Crystal & System & Method & Remark & Result \\
\hline
AlEt3 adsorbed on bare bixbyite In2O3(111) & intact molecule, surface coverage 0.56 nm^-2 & r²SCAN+rVV10 & not checked against measurements; counts from the monomer, though the vapour can be largely dimers; at best metastable, as a reacted form is lower in r2SCAN+rVV10 & adsorption energy (negative if bound) -2.61 eV \\
fluorine atom on Ru/Si-terminated RuSi(110) with the CsCl structure, precovered with Cl at 3.1 per nm² & lateral cell area: 0.97 nm² & optB88-vdW//rev-vdW-DF2 & the same calculation in rev-vdW-DF2 missed its lab check on clean surfaces & adsorption energy (negative if bound) -4.88 eV; change in adsorption energy from the clean surface (positive if weaker) -0.08 eV \\
CH₃OH on N(CH₃)₂/Mo(321) at a precoverage of 3.6 N(CH₃)₂/nm² & lateral cell area: 1.11 nm² & optB88-vdW//rev-vdW-DF2 & the same calculation in rev-vdW-DF2 missed its lab check on clean surfaces & adsorption energy (negative if bound) -0.43 eV; change in adsorption energy from the clean surface (positive if weaker) 0.62 eV \\
Ru(CO)₅/Ru(0001) & - & optB88-vdW//rev-vdW-DF2 & the same calculation in rev-vdW-DF2 missed its lab check; a ligand is bound by another atom than usual; some starts fell apart, so it may be short-lived & adsorption energy (negative if bound) -4.32 eV; formation energy (against Ru(s), CH4(g), H2O(g) and H2(g)) 5.51 eV \\